Simulation summary

formula, symmetry, theory, result
tetragonal AgInPb5 intermetallic, "P4/mmm, #123", PET-MAD-S 1.6 (machine-learned potential), shear modulus (VRH average) 8.97 GPa; Hill-averaged Young's modulus 25.15 GPa; elastic stiffness coefficient c11 52.98 GPa; elastic stiffness coefficient c12 42.30 GPa; elastic stiffness coefficient c13 37.22 GPa; elastic stiffness coefficient c33 46.11 GPa
La4BiAs2Te, Imma, PET-OMat-S (machine-learned potential), shear modulus (VRH average) 30.44 GPa; Hill-averaged Young's modulus 77.57 GPa; highest zone-center phonon frequency of the computed cell 154.0 cm^-1; total-energy difference E − E(ordered P2/m) 30.37 meV atom⁻¹; ν_H 0.274; longitudinal wave speed c_L in a polycrystal 3.839 km s⁻¹
cubic Y2Ni2O7 (yttrium nickel oxide), "Fd-3m, #227", BEEF-vdW, shear modulus (VRH average) 96.37 GPa; Hill-averaged Young's modulus 244.5 GPa; elastic stiffness coefficient c11 290.9 GPa; elastic stiffness coefficient c12 118.4 GPa; elastic stiffness coefficient c44 103.8 GPa
monoclinic Cs2UO2I4, "C2/m, #12", MACE-MPA-0 (machine-learned potential), shear modulus (VRH average) 3.58 GPa; Hill-averaged Young's modulus 9.63 GPa; ν_H 0.344; longitudinal wave speed c_L in a polycrystal 1.840 km s⁻¹; aggregate shear-wave velocity V_S 0.897 km s⁻¹; Debye temperature from elastic constants 85.48 K